According to PBE0-D3(BJ)/SMD//B3LYP-D4 with 12 explicit outer waters, the aqueous ligand substitution [Hf(OH)4(H2O)2] + C4H6O6 → [Hf(C4H3O6)(OH)(H2O)4] + H2O (ligand, in any protonation state: L-tartrate) (remark: not checked against measurements, and ωB97M-V/SMD's mean absolute error on binding constants is 1.8 log units) has a decadic logarithm of Keq at 25 °C of 7.6.
At the PBE0-D3(BJ)/SMD//B3LYP-D4 with 12 explicit outer waters level, the aqueous ligand substitution [As(OH)3] + C2H4O2 → [As(C2H3O2)(OH)2] + H2O (ligand, in any protonation state: acetate) (remark: not checked against measurements, and ωB97M-V/SMD's mean absolute error on binding constants is 1.8 log units; a structure keeps a stray imaginary mode) shows a decadic logarithm of Keq at 25 °C of -1.4.
According to r²SCAN-D4/SMD//B3LYP-D4 with no outer waters, the aqueous ligand substitution [Hf(OH)4(H2O)2] + HF → [HfF(OH)3(H2O)2] + H2O (remark: not checked against measurements, and ωB97M-V/SMD's mean absolute error on binding constants is 8.1 log units) has a decadic logarithm of Keq at 25 °C of 12.6.
According to DLPNO-CCSD(T)/CBS//B3LYP-D4 plus ωB97M-V/SMD solvation with no outer waters, the aqueous ligand substitution [VO2(OH)2]⁻ + C3H4O4 → [VO2(C3H2O4)(H2O)]⁻ + H2O (ligand, in any protonation state: malonate) (remark: not checked against measurements, and ωB97M-V/SMD's mean absolute error on binding constants is 8.1 log units; a large T1 diagnostic) has a decadic logarithm of Keq at 25 °C of 4.0.
According to PBE0-D3(BJ)/SMD//B3LYP-D4 with 12 explicit outer waters, [PtCl5(OH)]²⁻(aq) + Cl⁻(aq) + H⁺(aq) ⇌ [PtCl6]²⁻(aq) + H2O (remark: not checked against measurements, and ωB97M-V/SMD's mean absolute error on binding constants is 1.8 log units) has a decadic logarithm of Keq at 25 °C of 3.4.
According to r²SCAN-D4/SMD//B3LYP-D4 with no outer waters, the aqueous ligand substitution [Hf(OH)4(H2O)2] + H3PO4 → [Hf(HPO4)(OH)2(H2O)3] + H2O (ligand, in any protonation state: phosphate) (remark: not checked against measurements, and ωB97M-V/SMD's mean absolute error on binding constants is 8.1 log units) has a decadic logarithm of Keq at 25 °C of 10.7.
According to ωB97M-V/SMD//B3LYP-D4 with 12 explicit outer waters plus a DLPNO-CCSD(T) correction found without them, the aqueous equilibrium [B(OH)4]⁻ + C6H6O2 ⇌ [B(C6H4O2)(OH)2]⁻ + 2 H2O (ligand, in any protonation state: catecholate) (remark: not checked against measurements, and ωB97M-V/SMD's mean absolute error on binding constants is 1.8 log units) has a decadic logarithm of Keq at 25 °C of 5.2.
At the PBE0-D3(BJ)/SMD//B3LYP-D4 with 12 explicit outer waters level, the aqueous ligand substitution [Ge(OH)4] + H4SiO4 → [Ge(H3SiO4)(OH)3] + H2O (ligand, in any protonation state: silicate) (remark: not checked against measurements, and ωB97M-V/SMD's mean absolute error on binding constants is 1.8 log units) shows a decadic logarithm of Keq at 25 °C of 0.9.
According to ωB97M-V/SMD//B3LYP-D4 with 12 explicit outer waters, the aqueous equilibrium [Sb(OH)4]⁻ + H4SiO4 ⇌ [Sb(H2SiO4)(OH)2(H2O)]⁻ + H2O (ligand, in any protonation state: silicate) (remark: not checked against measurements, and ωB97M-V/SMD's mean absolute error on binding constants is 1.8 log units) has a decadic logarithm of Keq at 25 °C of 4.1 and a standard reaction Gibbs energy at 25 °C of -23.2 kJ/mol.
At the PBE0-D3(BJ)/SMD//B3LYP-D4 with 12 explicit outer waters level, [Sn(OH)6]²⁻(aq) + H4SiO4(aq) ⇌ [Sn(H3SiO4)(OH)5]²⁻(aq) + H2O (ligand, in any protonation state: silicate) (remark: not checked against measurements, and ωB97M-V/SMD's mean absolute error on binding constants is 1.8 log units) shows a decadic logarithm of Keq at 25 °C of 4.9.
At the DLPNO-CCSD(T)/CBS//B3LYP-D4 plus ωB97M-V/SMD solvation with no outer waters level, the aqueous equilibrium [MoO3(OH)]⁻ + H4SiO4 ⇌ [MoO3(H3SiO4)]⁻ + H2O (ligand, in any protonation state: silicate) (remark: not checked against measurements, and ωB97M-V/SMD's mean absolute error on binding constants is 8.1 log units) shows a decadic logarithm of Keq at 25 °C of 1.6.
At the r²SCAN-D4/SMD//B3LYP-D4 with 12 explicit outer waters level, the aqueous-phase association [MoO(OH)3(H2O)] + HF ⇌ [MoOF(OH)2(H2O)2] (remark: not checked against measurements, and ωB97M-V/SMD's mean absolute error on binding constants is 1.8 log units) shows a decadic logarithm of Keq at 25 °C of 3.9.
At the ωB97M-V/SMD//B3LYP-D4 with 12 explicit outer waters plus a DLPNO-CCSD(T) correction found without them level, the aqueous equilibrium [MoO4]²⁻ + H4SiO4 ⇌ [MoO3(H2SiO4)]²⁻ + H2O (ligand, in any protonation state: silicate) (remark: not checked against measurements, and ωB97M-V/SMD's mean absolute error on binding constants is 1.8 log units) shows a decadic logarithm of Keq at 25 °C of -3.6.
At the ωB97M-V/C-PCM//B3LYP-D4 with no outer waters level, the aqueous equilibrium [MoO3(OH)]⁻ + C3H4O4 ⇌ [MoO2(C3H2O4)(OH)(H2O)]⁻ (ligand, in any protonation state: malonate) (remark: not checked against measurements, and ωB97M-V/SMD's mean absolute error on binding constants is 8.1 log units) shows a decadic logarithm of Keq at 25 °C of 3.2.
At the DLPNO-CCSD(T)/CBS//B3LYP-D4 plus ωB97M-V/SMD solvation with no outer waters level, [Ge(OH)6]²⁻(aq) + C2H5NO2(aq) ⇌ [Ge(C2H4NO2)(OH)5]²⁻(aq) + H2O (ligand, in any protonation state: glycinate) (remark: not checked against measurements, and ωB97M-V/SMD's mean absolute error on binding constants is 8.1 log units) shows a decadic logarithm of Keq at 25 °C of 5.8.
According to r²SCAN-D4/SMD//B3LYP-D4 with 12 explicit outer waters, the aqueous equilibrium [Si(C6H5O2)(OH)3] + C6H6O2 ⇌ [Si(C6H5O2)2(OH)2] + H2O (ligand, in any protonation state: catecholate) (remark: not checked against measurements, and ωB97M-V/SMD's mean absolute error on binding constants is 1.8 log units) has a decadic logarithm of Keq at 25 °C of -3.7.
At the PBE0-D3(BJ)/SMD//B3LYP-D4 with no outer waters level, the complexation equilibrium VO2(H2O)4⁺ + C2H5NO2 = VO(C2H5NO2)(OH)2(H2O)2⁺ + H2O in aqueous medium (ligand, in any protonation state: glycinate) (remark: not checked against measurements, and ωB97M-V/SMD's mean absolute error on binding constants is 8.1 log units) shows a decadic logarithm of Keq at 25 °C of 6.0.
According to LC-ωPBE-D3(BJ)/SMD//B3LYP-D4 with no outer waters, the ligand exchange [TaO(OH)3(H2O)2] + C3H7NO3 → [Ta(C3H6NO3)(OH)4] + 2 H2O in water (ligand, in any protonation state: L-serinate) (remark: not checked against measurements, and ωB97M-V/SMD's mean absolute error on binding constants is 8.1 log units) has a decadic logarithm of Keq at 25 °C of 8.9.
According to LC-ωPBE-D3(BJ)/SMD//B3LYP-D4 with no outer waters, [Hf(OH)6]²⁻(aq) + H4SiO4(aq) ⇌ [Hf(H3SiO4)(OH)5]²⁻(aq) + H2O (ligand, in any protonation state: silicate) (remark: not checked against measurements, and ωB97M-V/SMD's mean absolute error on binding constants is 8.1 log units) has a decadic logarithm of Keq at 25 °C of 8.7.
At the r²SCAN-D4/SMD//B3LYP-D4 with 12 explicit outer waters level, the aqueous equilibrium [GeCl(OH)3] + Cl⁻ + H⁺ ⇌ [GeCl2(OH)2(H2O)] (remark: not checked against measurements, and ωB97M-V/SMD's mean absolute error on binding constants is 1.8 log units) shows a decadic logarithm of Keq at 25 °C of -4.5.
According to ωB97M-V/SMD//B3LYP-D4 with no outer waters, [Zr(OH)2(H2O)6]²⁺ + C6H8O7 = [Zr(C6H6O7)(H2O)5]²⁺ + 3 H2O (aqueous) (ligand, in any protonation state: citrate) (remark: not checked against measurements, and ωB97M-V/SMD's mean absolute error on binding constants is 8.1 log units) has a decadic logarithm of Keq at 25 °C of 11.3 and a standard reaction Gibbs energy at 25 °C of -64.7 kJ/mol.
According to ωB97M-V/C-PCM//B3LYP-D4 with no outer waters, the aqueous equilibrium [WO2(C2H4O2)(OH)2(H2O)] + C2H4O2 ⇌ [WO2(C2H4O2)2(OH)2] + H2O (ligand, in any protonation state: acetate) (remark: not checked against measurements, and ωB97M-V/SMD's mean absolute error on binding constants is 8.1 log units) has a decadic logarithm of Keq at 25 °C of -1.9.
At the ωB97M-V/SMD//B3LYP-D4 with 12 explicit outer waters plus a DLPNO-CCSD(T) correction found without them level, the aqueous ligand substitution [SiF2(OH)3]⁻ + HF → [SiF3(OH)2]⁻ + H2O (remark: not checked against measurements, and ωB97M-V/SMD's mean absolute error on binding constants is 1.8 log units) shows a decadic logarithm of Keq at 25 °C of 5.6.
At the DLPNO-CCSD(T)/CBS//B3LYP-D4 plus ωB97M-V/SMD solvation with no outer waters level, the aqueous ligand substitution [Sn(OH)4(H2O)2] + HF → [SnF(OH)3(H2O)2] + H2O (remark: not checked against measurements, and ωB97M-V/SMD's mean absolute error on binding constants is 8.1 log units) shows a decadic logarithm of Keq at 25 °C of 8.1.